[DFT (r2SCAN)] amorphous In-Ga-Zn-O (In:Ga:Zn = 10:1:1), O atom (bonded to 4 In; 3.38 Å from the defect) at interstitial H (charge +1; as a hydroxyl; nearest metals In at 2.4 Å, In at 2.6 Å, In at 2.7 Å, In at 2.8 Å and In at 3.1 Å) (remark: such values missed their lab check; a learned potential made the glass): C_Q(¹⁷O) = -1.74 MHz, asymmetry η_Q of the quadrupole coupling tensor = 0.52
[DFT (r2SCAN)] Ta2C (No. 164), point defect Cd_Ta, rich limits set by the pure elements or spontaneous vacancies, ignoring other compounds (remark: not checked against measurements): Cd impurity formation energy in the Ta-rich limit, referenced to bulk Cd = 3.72 eV, Cd impurity formation energy in the C-rich limit, referenced to bulk Cd = 2.63 eV
[r2SCAN+rVV10//rev-vdW-DF2] dissociation of Ir(acac)3* into Ir(acac)2* and acac* on Ir(211) with 4.4 preadsorbed Al atoms per nm², 1.82 nm² cell, acac: acetylacetonate (remark: the same calculation in rev-vdW-DF2 missed its lab check on clean surfaces' barriers; DFT didn't follow the whole path; the clean surface's value is doubtful): ΔE_TS relative to the clean surface (gas-phase reference for both) = 0.31 eV
[HISS] Nb replacing Hf near the interface of an amorphous HfO2 layer on amorphous SiO2, 0.2 Å into the amorphous HfO2 from interface 2, at a site bonded to 7 O (remark: one site in one model; a metastable level in HSE06; includes a wider rearrangement of the stack; not converged with the cell's size; the same calculation in HSE06 missed its lab check): -2/-3 CTL referenced to the VBM of amorphous HfO2 = 4.76 eV
[hybrid DFT (HSE06)] 4H-SiC, Ga on the Si site adjacent to vanadium on the Si site, 4H polytype, charge -1, spin 1/2, on the hexagonal site of Si and the quasi-cubic site of Si, about Cs symmetry, nucleus: C with 3 Si at 1.87 Å and 1 V at 1.97 Å, 1.97 Å from the atom with the most spin, mean of 2 alike: carbon-13 contact hyperfine coupling = -17.7 MHz, axial component b of the carbon-13 hyperfine tensor (A∥ = a + 2b) = 0.94 MHz, Voronoi atomic spin population ρ = -0.013 electrons, site-projected net spin of s character (PAW sphere) = -0.003 electrons, net p-electron spin within the atom's projector augmented-wave sphere = -0.018 electrons
[rev-vdW-DF2] α-cristobalite SiO2(101) surface with 4.9 single silanol groups per nm², band of the O-H stretch of hydrogen-bonded OH bonded to Si (one mode per cell) at the reacting site after the step Hf-O-H* + TiCl4 → Hf-O-TiCl3* + HCl (earlier: HfCl4 binds at O-H and loses Cl as HCl, then H2O replaces the grafted group's Cl with OH, releasing HCl (three times)), 1.6 nm² cell (remark: not checked against measurements; the product may have lower forms): IR intensity per cell with the field normal to the surface = 140 km/mol
[r2SCAN with half a core hole] amorphous In-Ga mixed oxide with a molar In-to-Ga ratio of 1:5, O atom (neighbours Ga at 1.83 Å (which has 4 O), Ga at 1.86 Å (4 O), In at 2.07 Å (5 O)), defect-free, quenched sample 6, 1 eV broadening, energy scale calibrated to ZnO's measured peak (remark: such values missed their lab check; a learned potential made the glass): oxygen K-edge photoabsorption onset (defined by σ reaching 0.25 Mb) = 532.74 eV, center of gravity of the O K-edge absorption from 528 to 548 eV = 539.19 eV, E_peak (O K-edge XAS, peak 1 of 4) = 535.9 eV, photon energy of O K-edge absorption peak 2 of 4 = 537.6 eV, photon energy at the 3rd of 4 O K-edge absorption maxima = 540.1 eV, energy of the 4th of 4 peaks in the oxygen K-edge X-ray absorption spectrum = 543.9 eV
[harmonic transition-state theory on RPBE//rev-vdW-DF2] SiH2Cl2* → SiHCl2* + H* on W-precovered, Si-terminated tetragonal WSi2(112) (18.5 W/nm²), 1.24 nm² cell (remark: the layer is metastable; only an estimate, as no saddle converged; may be too fast, as any rise to the separated fragments isn't counted; a reactant or product has no intact minimum; further bonds break past the saddle): log10 of the reactive uptake coefficient per gas-surface collision at T = 300 °C = 0.0
[RPBE//r2SCAN+rVV10] β-Si3N4(0001) with respective NH2 and NH surface densities of 6.0 and 6.0 nm⁻², reaction N-H* + SiH3Cl → N-SiH3* + HCl (first ligand exchange), 1.50 nm² cell (remark: not checked against measurements): E_ads before reaction (negative = bound) = 0.35 eV, energy of reaction ΔE_r (reactants and products both separated) = 0.50 eV, pre-desorption reaction energy E_rxn (vs. separated reactants) = 0.93 eV, energy of desorption of the volatile reaction product = -0.43 eV
[RPBE on r2SCAN geometries] OsAl (No. 221), vacancy-assisted Re migration, on Al's site, paired with a vacancy of Al, rich limits set by the pure elements or spontaneous vacancies, ignoring other compounds (remark: the same calculation in r2SCAN missed its lab check; diffusion in real samples may be far faster): Q with thermal equilibrium vacancies (Os-rich limit) = 6.71 eV, Q with thermal equilibrium vacancies (Al-rich limit) = 7.44 eV
[HSE06 ΔSCF] amorphous Al2O3 on amorphous InGaZnO4, Al atom (bonded to 3 O at 1.75 to 1.77 Å and 1 N at 1.88 Å; bonded to the added N; 1.8 Å into the amorphous Al2O3 from the interface) at an O vacancy with 2 N in place of 2 O beside it (charge +3; spin moment 1 μB; 0.5 Å into the amorphous Al2O3 from the interface) in a stack (remark: atoms' shifts narrowly missed their lab check; one small model of the interface; the mean of any spin-split line; includes a wider rearrangement of the stack; an unsure alignment; atoms move off their sites; the frozen core made Al's shifts 12% off in test molecules): Al 2p core-level shift relative to the same atom in the defect-free structure = 0.62 eV
[B2GP-PLYP-D3(BJ)//ωB97X-D3(BJ)] gas-phase dissociative electron attachment e⁻ + Hf(GeH3)(NMe2)3 → Hf(NMe2)3⁻ + GeH3 (remark: not checked against measurements): 0 K thermochemical threshold energy = 3.10 eV
[PBEsol on HSE06 geometries] theta-Al2O3, point defect Si_Al, charge 0, spin 1/2, on the Al site with 4 O at a mean 1.77 Å, about C1 symmetry, nucleus: O with 3 Al at 1.77 to 1.85 Å, 3.22 Å from the atom with the most spin (remark: this charge is never the stable one): ¹⁷O hyperfine coupling (A_xx + A_yy + A_zz)/3 = -49.5 MHz, electron–nuclear dipolar coupling constant T for ¹⁷O (A∥ = A_iso + 2T) = -3.52 MHz, ¹⁷O quadrupolar coupling constant C_Q = 2.72 MHz, Voronoi atomic spin population ρ = 0.035 electrons
[r2SCAN on r2SCAN+rVV10 geometries] chlorinated monoclinic HfO2(-111), with 2.3 terminal Cl and 6.9 bridging Cl per nm², F atom (bonded to 2 Hf of the surface) of reacted HF (split into F (on Hf) and H (on Cl)), coverage 0.76 per nm² (remark: other products may be lower): initial-state Bader charge of F (no core hole) = -0.76 e, Bader charge of F with the core hole (hole charge included) = -0.03 e, gain in QTAIM electron population of the adsorbate due to the core hole (exaggerates the charge transfer) = 0.28
[r2SCAN with HSE06 band edges] ceria (CeO2) (Fm-3m), interstitial Pt (remark: a lower state may be missing; an unsure finite-size correction): zero-phonon line (ZPL) for hole capture at q = +3 = 1.82 eV, reorganisation energy λ for hole capture by a centre of charge +3 = 1.18 eV, mean phonon energy E_ph for capture of a hole by the +3 charge state = 36 meV, Huang–Rhys factor (lower bound) for hole capture in the +3 charge state = 33.0, ΔE_b (classical, nonradiative hole capture, q = +3) = 0.09 eV, emission FWHM at 300 K for hole capture in charge state +3 = 0.63 eV
[HSE06 on r2SCAN+rVV10 geometries] t-phase (P42/nmc) HfO2 with an uncompensated O-vacancy concentration of 3.12% of O sites, clamped to the polar phase's (111) plane at +2% biaxial strain, in its own lowest orientation, Hf32O62 cell (remark: not checked against measurements; the tetragonal cell is distorted, and is tetragonal only on average): calculated energy band gap (counting any defect levels) = 2.08 eV